When the reaction O-H* + MoCl5 → O-MoCl4* + HCl at a full inhibitor layer of butanethiol (bound by BuSH + OH* → C4H9S* + H2O; 4.1 per nm²), less one molecule per cell, on Mo native oxide, modeled as a-MoO3 with 4.1 OH/nm² (1.46 nm² supercell, gas pressure 10 Pa) is calculated with transition-state theory on rev-vdW-DF2//r2SCAN+rVV10 (remark: not checked against measurements; from a constrained structure, not a true saddle; one patch of a glass that a learned potential made; the products lie above the transition state; with estimated vibrations), the log10(net TOF / s⁻¹) at 250 °C, without competing reactions is 2.5, the log10(net TOF / s⁻¹) at 400 °C, without competing reactions is 1.9 and the log10(net TOF / s⁻¹) at 550 °C, without competing reactions is 1.5.
We ran LAK on r2SCAN geometries on an O atom (bonded to 2 In and 2 Zn; 2.85 Å from the defect) at interstitial H (charge -1; as a hydroxyl; nearest metals Zn at 2.6 Å, In at 2.7 Å, In at 2.8 Å, Zn at 2.9 Å and In at 3.1 Å) in amorphous indium-zinc oxide (2:1 In:Zn) (remark: such values missed their lab check; a learned potential made the glass; it may ionize in a larger cell; metals trap two of the electrons, and in HSE06 such forms are almost never as stable as charge +1) and found that its NQCC C_Q for ¹⁷O is 1.14 MHz.
When the reaction Si3H8(g) + H* → SiH3* + Si2H6(g) (exchange with a surface group; the molecule's Si atom gives one of its own H atoms to the leaving group, and takes the surface's) at a surface Si atom at a step's edge on Si(001)-(2×1):H with non-rebonded SB steps (surface cell area 4.73 nm²) is calculated with ωB97M-V//r2SCAN+rVV10 (remark: not checked against measurements), the E_ads before reaction (negative = bound) is -0.49 eV, the reaction energy with both reactants and products at infinite separation is -0.15 eV, the E_rxn with the gaseous product still adsorbed, relative to the separated reactants is -0.49 eV and the desorption energy of the gaseous product is 0.35 eV.
When a 3-atom Au cluster on TiN(111), with a full layer of NH in the places of the next N (lowest form found, unreacted with the surface) is calculated with PBEsol (remark: the same calculation in r2SCAN+rVV10 missed its lab check; an idealized termination), the island binding energy per atom with respect to well-separated adatoms (> 0 if bound) is 0.52 eV, the dissociation energy for loss of one atom as an isolated adatom is 0.89 eV, the energy per atom above the bulk-metal reference is 1.49 eV and the binding energy per atom relative to free atoms (positive = bound) is 2.24 eV.
We ran ωB97M-V//ωB97X-D3(BJ) on gaseous MoClBr4 (name: tetrabromochloromolybdenum) and found that its E(anion//anion) − E(anion//neutral) is -0.77 eV.
We ran ωB97M-V/SMD//B3LYP-D4 on the second transition state in the aqueous cleavage of the Si-N bond of Si(OSiH3)(NH2)2-NHSiH3 (a cluster model of silicon oxynitride) by HF (3 further explicit waters, etchant at 1 mol/L, associative path; at this point: Si-O forms and 2 H transfers) and found that its Wiberg bond index of the Si–N bond to the leaving group is 0.76, its IAO atomic charge at the Si centre is 1.86 e, its leaving N atom charge (IAO) is -1.20 e and its Wiberg index for the partially formed Si-O bond is 0.05.
We ran PBEsol on a single GeS sheet adopting the SnS crystal structure (under -4% biaxial strain, relaxed from a polar initial structure) (remark: not checked against measurements) and found that its 2D normal stress along the armchair axis (tension positive, compression negative) is -3.00 N/m and its stress along the zig-zag direction (2D, positive for tension) is -4.26 N/m.
When the etch step (*O)2SiF2 + HF(g) + HF(g) → (*O)SiF3 + *OH + HF(g) (HF breaking the Si-O back bond, with a second HF as the proton's relay) on F-terminated α-quartz SiO2(0001) (9.7 F/nm²) (1.44 nm² supercell) is calculated with RPBE//r2SCAN+rVV10 (remark: not checked against measurements; a better way to the gas may need less), the desorption energy of the gas-phase product is 0.01 eV.
We ran r2SCAN on ZrSb [P213] (r2SCAN structure) and found that its ρ₀λ product (constant mean free path approximation) is 19.0 ×10⁻¹⁶ Ω m².
We ran transition-state theory on HSE06-D3(BJ)//r2SCAN+rVV10 on tetrakis(dimethylamido)hafnium adsorbed on a full inhibitor layer of trimethoxy(propyl)silane (bound by Si(nPr)(OMe)3 + H* → SiC5H13O2* + CH4O; 1.6 per nm²) on a-Ta2O5 (4.7 OH/nm²) (1.27 nm² surface unit cell) (remark: not checked against measurements; one patch of a glass that a learned potential made; the slab has a lower form; with estimated vibrations) and found that its Arrhenius E_des for intact molecular desorption at 250 °C is 0.88 eV, its log10 k_des (k_des in s⁻¹) for desorption of the intact molecule at 150 °C is 8.6, its log10 k_des (k_des in s⁻¹) for desorption of the intact molecule at 250 °C is 10.6 and its log10 k_des (k_des in s⁻¹) for desorption of the intact molecule at 350 °C is 12.0.
When the aqueous-phase reaction between SiF(GeH3)3 and H2O2 forming SiF(GeH3)2(OGeH3) and H2O (1 M undissociated species in pure water, implicit solvent only) is calculated with DLPNO-CCSD(T)/CBS//B3LYP-D4 plus ωB97M-V/SMD solvation (remark: checked against only a few measurements), the ΔG of reaction (25 °C) is -454.6 kJ/mol.
When CHCHCHCHCC/β-Mo2N(001) (mixed Mo/N termination) is calculated with RPBE//rev-vdW-DF2 (remark: the same calculation in rev-vdW-DF2 missed its lab check), the formation energy referenced to gas-phase CH4 and H2 is 7.75 eV.
We ran HSE06-D3(BJ)//r2SCAN+rVV10 on the reaction Mn(PMe3)* + 2 Cl* → Mn vacancy + MnCl2(PMe3)(g) at a top Mn atom (originally bonded to 5 Cl) on MnCl2 (10-14) surface (surface unit cell of 1.58 nm²) (remark: not checked against measurements) and found that its etch product desorption energy is 3.16 eV.
When a Si atom (bonded to 3 O at 1.60 to 1.62 Å and 1 F at 1.61 Å; bonded to the added F; 2.9 Å into the amorphous SiO2 from the electrode's outer plane) at F on O's site (2.4 Å into the amorphous SiO2 from the electrode's outer plane) in a stack of Ru(0001)/amorphous SiO2/Ru(0001) with an excess of 1.1 O atoms nm⁻² is calculated with LAK ΔSCF on r2SCAN geometries (remark: atoms' shifts narrowly missed their lab check; one small model of the interface; the shift's zero is unsure by a few tenths of an eV; the frozen core made Si's shifts 12% too large in test molecules), the Si 2p XPS chemical shift from the mean binding energy 3–5.5 Å from the metal electrode in defect-free amorphous SiO2 is -0.34 eV.
We ran r2SCAN+rVV10 on tetragonal (P42/nmc) ZrO2 with Ce on 12.5% of the cation sites (clamped to the polar phase's (111) plane at 0% biaxial strain, in its own lowest orientation, one quasi-random Zr28Ce4O64 cell) and found that its density is 6.225 g/cc and its effective phonon frequency of the polar modes is 212 cm⁻¹.
When an O atom (bonded to 3 Hf at 2.02 to 2.11 Å; 2.0 Å from the defect's centre; 3.4 Å into the amorphous HfO2 from the interface) at an O vacancy (charge +1; spin moment 1 μB; 2.7 Å into the amorphous HfO2 from the interface) in a stack of amorphous HfO2/amorphous SiO2 heterostructure is calculated with PBEsol ΔSCF on HSE06 geometries (remark: atoms' shifts narrowly missed their lab check; one small model of the interface; the mean of any spin-split line; includes a wider rearrangement of the stack), the ΔBE(O 1s) vs. the interior mean of defect-free amorphous HfO2 is 0.51 eV.
We ran r2SCAN+rVV10 on the H2S/β-Si3N4(10-10) adsorption system with site densities of 4.5 per nm² for NH2 and 4.5 per nm² for NH (0.76 intact molecules per nm²) (remark: not checked against measurements) and found that its Ead (negative values indicate attraction to the surface) is -0.44 eV.
When a Cl atom (in Cl5W; bonded to W, and to Rh of the surface; one of 3 alike) of reacted WCl6 (split into Cl5W (on Rh) and Cl (on Rh)) on pristine Rh(111) (adsorbate coverage of 1.01 per nm²) is calculated with r2SCAN ΔSCF on r2SCAN+rVV10 geometries (remark: not checked against measurements; other products may be lower), the Cl 2p3/2 binding energy shift relative to Cl bonded to W in gas-phase WCl6 (work function of the adsorbate-free surface added) is -2.01 eV, the initial-state Cl 2p3/2 chemical shift referenced to W-bonded Cl in the free WCl6 molecule, after adding the surface's pre-adsorption work function is 0.29 eV and the core-hole screening part of the Cl 2p3/2 CLS relative to Cl bonded to W in an isolated WCl6 molecule, with the pre-adsorption surface work function added to the binding energy is -2.30 eV.
We ran B2GP-PLYP-D3(BJ)//ωB97X-D3(BJ) on gaseous Si(OMe)⁻ (triplet, anion of: methoxosilicon) (remark: the singlet is spin-contaminated, so the true gap is probably about twice this) and found that its relative electronic energy of the singlet (triplet = 0) is 0.18 eV.
When the reaction Hf(NEtMe)4 → Hf(NEtMe)3* + NEtMe* (Hf(NEtMe)4 = tetrakis(ethylmethylamido)hafnium) on bare Cu(111) (1.48 nm² cell, gas at 10 Pa) is calculated with transition-state theory on r2SCAN+rVV10 (remark: this method missed its lab check on sticking probabilities; the product can fall back, so it assumes a further step that takes 1 s), the log10(net TOF / s⁻¹) at 150 °C, without competing reactions is 3.5, the log10(net TOF / s⁻¹) at 250 °C, without competing reactions is 2.9, the log10(net TOF / s⁻¹) at 350 °C, without competing reactions is 0.1 and the log10(net TOF / s⁻¹) at 450 °C, without competing reactions is -2.1.
When the gas-phase dissociative ionization e⁻ + Me2SO2 → CH3SO2 + CH3⁺ + 2 e⁻ (parent molecule: dimethyl sulfone) is calculated with ωB97M-V//ωB97X-D3(BJ) (remark: not checked against measurements), the 0 K thermochemical threshold energy is 12.74 eV.
When Rh_i in α-Al2O3 (N↑ − N↓ equivalent to 0 μB at q = -1 and 1 μB at q = -2) is calculated with HSE06 (remark: the same atoms are lower as another defect; from an extrapolated curve; such barriers missed their lab check, and real ones can be far lower), the classical barrier to electron trapping by the defect in charge state -1, from configuration-coordinate curves is 0.24 eV and the Marcus activation energy for electron capture by the defect in charge state -1 is 0.22 eV.
When the gas-phase reaction Pt(CO)3(PF3) → Pt(CO)2(PF3) + CO is calculated with a collision-limit estimate on r2SCAN-D4//PBE0-D3(BJ) (remark: not checked against measurements), the log₁₀ of the upper-bound high-pressure-limit rate coefficient in s⁻¹ at 200 °C is 9.6, the log₁₀ of the upper-bound high-pressure-limit rate coefficient in s⁻¹ at 300 °C is 11.2 and the log₁₀ of the upper-bound high-pressure-limit rate coefficient in s⁻¹ at 400 °C is 12.4.
We ran r2SCAN on an O atom (bonded to 1 Ga and 2 Zn; 3.72 Å from the defect) at interstitial H (charge +1; as a hydroxyl; nearest metals Zn at 2.3 Å, Zn at 2.4 Å, Ga at 2.5 Å, Zn at 2.5 Å and Zn at 2.6 Å) in amorphous gallium-zinc oxide (1:2 Ga:Zn) (remark: such values missed their lab check; a learned potential made the glass) and found that its NQCC C_Q for ¹⁷O is 4.54 MHz and its ηQ is 0.34.